Calculated properties

- clean copper (111) surface, reaction Ru(tmm)(CO)3 → Ru(tmm)(CO)2* + CO* (Ru(tmm)(CO)3 = tricarbonyl(trimethylenemethane)ruthenium) at a full inhibitor layer of octylphosphonic acid (bound by OctPO3H2 → PC8H18O3* + ½ H2; 5.4 per nm²), less one molecule per cell,, slab cell with a surface area of 1.48 nm²: rev-vdW-DF2//r²SCAN+rVV10 (remark: not checked against measurements; a structure isn't fully relaxed; a surface atom is drawn up, over an unknown barrier; from a constrained structure, not a true saddle; the inhibitors move aside, over an unknown barrier; the reference layer relaxed to a lower form) saddle-point energy relative to the isolated reactants 3.67 eV, reaction barrier from the adsorbed state 4.00 eV, E_TS(inhibited) − E_TS(uninhibited), each at its best site 3.72 eV